An Ag atom occupying a Co lattice site (AgCo) in CoNi₂S₄ [I4₁/amd] (1 in 4) was studied in LAK, where its density of states within about 0.4 eV of the Fermi level equals 0.510 states/eV per atom.
Within revPBE, HfPd₂ [I4/mmm] is found to have a density of states within about 0.4 eV of the Fermi level of 0.525 states/eV per atom.
A neutral Zr-site vacancy (VZr) in Pt₂Si₄TiZr [Pm] (32-atom cell) was studied in DFT-PBE (remark: doubtful: the average over energy may be far from the value at the Fermi level itself, and can even change the other way), where its density of states within about 0.4 eV of the Fermi level equals 0.433 states/eV per atom.
An As atom occupying a Se lattice site (AsSe) (next to 3 Hf) in HfSe₂Te₂Zr [P3m1] (1 in 8) was studied in DFT-PBE, where its density of states within about 0.4 eV of the Fermi level equals 0.231 states/eV per atom.